Calculated properties

gas-phase reaction CH3CN → CH2CN + H by ωB97M-V//PBE0-D3(BJ) => ΔrH(298 K) 401.5 kJ mol⁻¹
gas-phase reaction Ru(EtCp)(dmpd) → Ru(dmpd) + EtCp, dmpd: 2,4-dimethylpentadienyl by RPBE//PBE0-D3(BJ) (remark: not checked against measurements) => ΔrH(298 K) 408.0 kJ mol⁻¹
the gas-phase reaction Ge(OiPr)4 + H2S → Ge(OiPr)3(SH) + iPrOH by ωB97M(2)//PBE0-D3(BJ) (remark: not checked against measurements) => ΔH_rxn at 298 K 2.0 kJ mol⁻¹
gas-phase reaction SiF(CH3)3 → Si(CH2)(CH3)2 + HF by r2SCAN-D4//PBE0-D3(BJ) (remark: not checked against measurements) => ΔrH(298 K) 368.6 kJ mol⁻¹
gas-phase silylation reaction RuCl4 + Si2H6 → Ru(SiH3)Cl3 + SiH3Cl by ωB97M-V//ωB97X-D3(BJ) (remark: not checked against measurements; a ground state's spin is unsure; a species has a lower, rearranged form) => ΔrH(298 K) -141.6 kJ mol⁻¹, ΔrG(100 °C, 1 bar) -150.7 kJ mol⁻¹, ΔrG(200 °C, 1 bar) -153.1 kJ mol⁻¹, ΔrG(300 °C, 1 bar) -155.5 kJ mol⁻¹, ΔrG(400 °C, 1 bar) -157.8 kJ mol⁻¹
gas-phase reaction ScBr3 → ScBr2 + Br by r2SCAN+rVV10//PBE0-D3(BJ) (remark: not checked against measurements) => ΔrH(298 K) 436.2 kJ mol⁻¹
gas-phase reaction Ti(N(CH3)2)4 → TiH(N(CH3)2)3 + CH3NCH2 by ωB97M(2)//PBE0-D3(BJ) (remark: not checked against measurements) => ΔrH(298 K) 191.1 kJ mol⁻¹
gas-phase reaction Ru(C2H5)Cp(CO)2 + Si(NH2)4 → Ru(NH2)Cp(CO)2 + Si(NH2)3(CH2CH3), second reactant: a molecular model of an amino group; surface modeled: silicon nitride by ωB97M-V//ωB97X-D3(BJ) (remark: not checked against measurements) => ΔrH(298 K) 102.9 kJ mol⁻¹, ΔrG(100 °C, 1 bar) 88.3 kJ mol⁻¹, ΔrG(200 °C, 1 bar) 84.9 kJ mol⁻¹, ΔrG(300 °C, 1 bar) 81.6 kJ mol⁻¹, ΔrG(400 °C, 1 bar) 78.3 kJ mol⁻¹
gas-phase reaction N2 → 2 N by PBE0-D3(BJ) (remark: not checked against measurements) => ΔrH(298 K) 932.6 kJ mol⁻¹, ΔS_rxn (298 K, 1 bar) 115 J/(mol K)
the gas-phase reaction CH3CH2SH + SiH(OSiH3)3 → H2 + Si(OSiH3)3(SCH2CH3), second reactant: a molecular model of a hydride; surface modeled: silica by r2SCAN-D4//ωB97X-D3(BJ) (remark: not checked against measurements) => ΔrH(298 K) -61.1 kJ mol⁻¹
vapor-phase ligand metathesis of Rh(CH2CHCH2)3 with Al(C2H5)3 giving Rh(CH2CHCH2)2(C2H5) and Al(CH2CHCH2)(C2H5)2 by PBE0-D3(BJ)//ωB97X-D3(BJ) (remark: not checked against measurements) => ΔrH(298 K) 37.8 kJ mol⁻¹
gas-phase reaction SiCl3(NEtMe) → SiHCl3 + MeN=CHMe by ωB97M(2)//PBE0-D3(BJ) (remark: not checked against measurements) => ΔH_rxn at 298 K 149.9 kJ mol⁻¹